Computed values

cubic Ta3Al2C [No. 213] (r2SCAN-relaxed structure) was studied in LAK + Boltzmann transport with a constant mean free path (remark: the same calculation in r2SCAN missed its lab check), where its ordinary weak-field Hall coefficient at 295 K (negative if electron-like) equals -13.6 ×10⁻¹⁰ m³/C.
Within LAK + Boltzmann transport with a constant relaxation time, NaTl [P63/mmc] (r2SCAN structure) (remark: the same calculation in r2SCAN missed its lab check on Hall coefficients for a constant mean free path; so anisotropic that a polycrystal's value can lie far from the mean) is found to have an ordinary weak-field Hall coefficient at 295 K (negative if electron-like) (field along a) of -78.4 ×10⁻¹⁰ m³/C, an ordinary weak-field Hall coefficient at 295 K (negative if electron-like) (field along c) of -20.9 ×10⁻¹⁰ m³/C and an ordinary weak-field Hall coefficient at 295 K (negative if electron-like) (averaged over directions) of -59.2 ×10⁻¹⁰ m³/C.
Within PBEsol + Boltzmann transport with a constant relaxation time, orthorhombic SrCa2In2Ge [No. 63] (r2SCAN-relaxed structure, a < b < c) (remark: the same calculation in r2SCAN missed its lab check on Hall coefficients for a constant mean free path; so anisotropic that a polycrystal's value can lie far from the mean) is found to have an ordinary weak-field Hall coefficient at 295 K (negative if electron-like) (field along a) of 14.1 ×10⁻¹⁰ m³/C, an ordinary weak-field Hall coefficient at 295 K (negative if electron-like) (field along b) of -4.15 ×10⁻¹⁰ m³/C, an ordinary weak-field Hall coefficient at 295 K (negative if electron-like) (field along c) of -10.4 ×10⁻¹⁰ m³/C and an ordinary weak-field Hall coefficient at 295 K (negative if electron-like) (averaged over directions) of -0.174 ×10⁻¹⁰ m³/C.
Within r2SCAN + SOC + Boltzmann transport with a constant mean free path, tetragonal La2IrIn8 [No. 123] (r2SCAN-relaxed structure) (remark: the same calculation in r2SCAN missed its lab check; so anisotropic that a polycrystal's value can lie far from the mean) is found to have an ordinary weak-field Hall coefficient at 295 K (negative if electron-like) (field along a) of -2.83 ×10⁻¹⁰ m³/C, an ordinary weak-field Hall coefficient at 295 K (negative if electron-like) (field along c) of -5.32 ×10⁻¹⁰ m³/C and an ordinary weak-field Hall coefficient at 295 K (negative if electron-like) (averaged over directions) of -3.66 ×10⁻¹⁰ m³/C.
Within LAK + Boltzmann transport with a constant mean free path, tetragonal CaRh2Si2 [No. 139] (r2SCAN-relaxed structure) (remark: the same calculation in r2SCAN missed its lab check; the mean Hall coefficient's sign depends on the scattering that is assumed) is found to have an ordinary weak-field Hall coefficient at 295 K (negative if electron-like) (field along a) of 2.02 ×10⁻¹⁰ m³/C, an ordinary weak-field Hall coefficient at 295 K (negative if electron-like) (field along c) of -2.50 ×10⁻¹⁰ m³/C and an ordinary weak-field Hall coefficient at 295 K (negative if electron-like) (averaged over directions) of 0.515 ×10⁻¹⁰ m³/C.
Within HSE06 + Boltzmann transport with a constant relaxation time, MoNi4 [I4/m] (r2SCAN structure) (remark: the same calculation in r2SCAN missed its lab check on Hall coefficients for a constant mean free path) is found to have an ordinary weak-field Hall coefficient at 295 K (negative if electron-like) (field along a) of 2.25 ×10⁻¹⁰ m³/C, an ordinary weak-field Hall coefficient at 295 K (negative if electron-like) (field along c) of 0.778 ×10⁻¹⁰ m³/C and an ordinary weak-field Hall coefficient at 295 K (negative if electron-like) (averaged over directions) of 1.76 ×10⁻¹⁰ m³/C.
Within r2SCAN + Boltzmann transport with a constant mean free path, orthorhombic TaFeP [No. 62] (geometry optimized at the r²SCAN level, axis convention b < a < c) (remark: this method missed its lab check; the bands' parts of the mean Hall coefficient nearly cancel, so unequal scattering could change even its sign) is found to have an ordinary weak-field Hall coefficient at 295 K (negative if electron-like) (field along a) of -5.23 ×10⁻¹⁰ m³/C, an ordinary weak-field Hall coefficient at 295 K (negative if electron-like) (field along b) of 3.85 ×10⁻¹⁰ m³/C, an ordinary weak-field Hall coefficient at 295 K (negative if electron-like) (field along c) of -8.20 ×10⁻¹⁰ m³/C and an ordinary weak-field Hall coefficient at 295 K (negative if electron-like) (averaged over directions) of -3.19 ×10⁻¹⁰ m³/C.
Within LAK + Boltzmann transport with a constant relaxation time, B20 PtAl [P213] (r2SCAN structure) (remark: the same calculation in r2SCAN missed its lab check on Hall coefficients for a constant mean free path) is found to have an ordinary weak-field Hall coefficient at 295 K (negative if electron-like) of 4.88 ×10⁻¹⁰ m³/C.
Within HSE06 + Boltzmann transport with a constant mean free path, ScNi2 [Fd-3m] (r2SCAN structure) (remark: the same calculation in r2SCAN missed its lab check) is found to have an ordinary weak-field Hall coefficient at 295 K (negative if electron-like) of -1.99 ×10⁻¹⁰ m³/C.
Ca3Ir4Si4 [I-43m] (r2SCAN structure) was studied in LAK + Boltzmann transport with a constant relaxation time (remark: the same calculation in r2SCAN missed its lab check on Hall coefficients for a constant mean free path), where its ordinary weak-field Hall coefficient at 295 K (negative if electron-like) equals -21.4 ×10⁻¹⁰ m³/C.
hexagonal YPdAl [P-62m] (r2SCAN structure) was studied in r2SCAN + Boltzmann transport with a constant relaxation time (remark: this method missed its lab check on Hall coefficients for a constant mean free path; may not be converged; so anisotropic that a polycrystal's value can lie far from the mean), where its ordinary weak-field Hall coefficient at 295 K (negative if electron-like) (field along a) equals 2.18 ×10⁻¹⁰ m³/C, its ordinary weak-field Hall coefficient at 295 K (negative if electron-like) (field along c) equals 0.408 ×10⁻¹⁰ m³/C and its ordinary weak-field Hall coefficient at 295 K (negative if electron-like) (averaged over directions) equals 1.59 ×10⁻¹⁰ m³/C.
YGa2 [P6/mmm] (r2SCAN structure) was studied in LAK + Boltzmann transport with a constant relaxation time (remark: the same calculation in r2SCAN missed its lab check on Hall coefficients for a constant mean free path; the lattice has imaginary phonons at 295 K in one or more functionals), where its ordinary weak-field Hall coefficient at 295 K (negative if electron-like) (field along a) equals 1.70 ×10⁻¹⁰ m³/C, its ordinary weak-field Hall coefficient at 295 K (negative if electron-like) (field along c) equals 3.54 ×10⁻¹⁰ m³/C and its ordinary weak-field Hall coefficient at 295 K (negative if electron-like) (averaged over directions) equals 2.31 ×10⁻¹⁰ m³/C.